Simulation summary

r²SCAN gives the (100) facet of tetragonal Ag2InBS4 (I-4) a surface energy γ of 0.69 J m⁻².

r2SCAN+rVV10 gives the (111) facet of orthorhombic Si2(CN2)N2 (Aea2) (remark: may be polar) a surface energy γ of 1.82 J m⁻².

r²SCAN gives the (2-1-12) surface of BaBi2O6 (P-31m) a surface energy γ of 0.84 J m⁻².

r2SCAN+rVV10 gives the (011) facet of orthorhombic BiTeBr (Pmmn) a surface energy γ of 0.21 J m⁻².

r²SCAN gives the (111) facet of cubic Mg-Cu-In compound MgCu4In (F-43m) a surface energy γ of 1.37 J m⁻².

r²SCAN predicts that the (110) facet of bcc Ca has a surface energy γ of 0.50 J m⁻².

r²SCAN gives the (211) facet of orthorhombic Pb3SiO8 (Immm) (alternate slab termination) a surface energy γ of 0.81 J m⁻².

r²SCAN gives the (112) surface of Cu2BeGeS4 (I-4) (remark: may be polar) a surface energy γ of 0.65 J m⁻².